When HF* dissociation into F* and H* on C-covered Mo(110) (11.6 C atoms nm⁻²) (in-plane cell area 1.12 nm²) is calculated with r2SCAN+rVV10//rev-vdW-DF2 (remark: the same calculation in rev-vdW-DF2 missed its lab check on clean surfaces' barriers; the surface itself rearranges; the layer rearranges into a lower form than its reference; the layer has a lower arrangement that the search missed; counts from the reactant's rearranged layer; the search may have missed a lower arrangement of the layer; may include a further rebuilding of the surface), the reverse activation barrier from the separately adsorbed products is 2.38 eV.